First-principles data

HSE06+D3 run on SrBi2O4 (space group R-3m), sheet, 2 layers finished: valence band maximum below the vacuum level = 4.97 eV
SOGGA run on tetragonal In4SbTe3(100) (space group No. 139), thickness t = 6.1 Å finished: electronic density of states near the Fermi level (within about 0.2 eV) = 0.293 states/eV per atom